DFT results

compound & space group & method & remark & energy of mixing ΔE$_{mix}$ (reference states: Na$_{2}$LiRhH$_{6}$ and Ag$_{2}$LiRhH$_{6}$, both in space group P$\bar{3}$m1) [meV per atom] \\
\hline
NaAgLiRhH$_{6}$ & No. 156 & HSE12s & doubtful: it includes the strain energy of another functional's geometry & 6.441 \\